First-principles data

crystal & space group & case & functional & remark & resistivity at 300 K [μΩ cm] \\
\hline
Sc3N & P6_3/mcm & - & r²SCAN & - & 47.3 \\
ordered YGa0.5Al0.5 & P4/mmm & - & r²SCAN & - & 22.4 \\
Sr3MgN & Pm-3m & - & GGA-PBEsol & - & 34.0 \\
AgCu & Pm-3m & on the lattice of PdCu & r²SCAN & - & 2.2 \\
Hf2IrNi3 & R-3m & - & GGA-PBEsol & - & 60.9 \\
CaPdZnGe & R3m & - & GGA-PBEsol & - & 37.9 \\
CaZnGe & P6_3/mmc & on the lattice of CaZnSi & r²SCAN & doubtful & 90.9 \\
BaAgGe & P-6m2 & - & GGA-PBEsol & doubtful: two programs disagree under PBEsol & 79.2 \\